Calculated properties

- Al3 P2 Sb1(001) surface (space group No. 113), another cut of the same face: r2SCAN+rVV10 (remark: may be polar) surface energy σ 1.67 J m⁻²
- Co2 Cu1 Ge1 Hf1 In1 Sn1 Ta2(10-11) surface (space group No. 156), NM calculation: r2SCAN meta-GGA (remark: may be polar) surface energy σ 2.03 J m⁻²
- Al1 C2 N1 Si2(130) surface (space group No. 36): r2SCAN meta-GGA surface energy σ 2.51 J m⁻²
- B5 O10 Tl1 Zn1(100) surface (space group No. 14): r2SCAN meta-GGA surface energy σ 0.66 J m⁻²
- cubic perovskite RbPaO3(001) surface: r2SCAN+rVV10 surface energy σ 1.06 J m⁻²
- Hf3Sn7O20 (space group P2/m), (501) surface: r2SCAN meta-GGA surface energy σ 1.26 J m⁻²
- Ac1 I3(101) surface (space group No. 11): r2SCAN+rVV10 surface energy σ 0.16 J m⁻²
- Hf9 N24 Ta7(10-2) surface (space group No. 6): r2SCAN meta-GGA surface energy σ 1.80 J m⁻²
- HfZr2 (space group Cmcm), (401) surface: r2SCAN meta-GGA surface energy σ 1.94 J m⁻²
- C15 TaBe2(100) surface: r2SCAN meta-GGA surface energy σ 2.82 J m⁻²
- Ga1 I4 Tl1(100) surface (space group No. 14): r2SCAN+rVV10 surface energy σ 0.15 J m⁻²
- Ti3ON (space group R3c), (01-12) surface: r2SCAN+rVV10 surface energy σ 2.29 J m⁻²